First-principles data

interstitial H near the interface of nitrided SiO2 on 4H-SiC(11-20), 3.8 Å into the amorphous SiO2 from interface 2, bonded to 1 N at charge +1, bonded to 1 Si at charge -1 / HISS (remark: one site in one model; its depth differs with its charge; the same calculation in HSE06 missed its lab check) / position of the +1/-1 charge transition level relative to the valence-band maximum of 4H-SiC 2.95 eV